GAM gives Pb₄SnSeTe₄ [C2/m] a mixing enthalpy with respect to C2/m Pb₅SeTe₄ and C2/m Sn₅SeTe₄ of -0.838 meV per atom.